Within r²SCAN, ScNiB₄ (Cmmm, No. 65) is found to have a density of 4.66 g/cc, a formation energy ΔEcp relative to the most competing phases of -35 meV per atom, an energy of cohesion of 6.18 eV per atom and a N(EF) of 0.31 per eV per atom.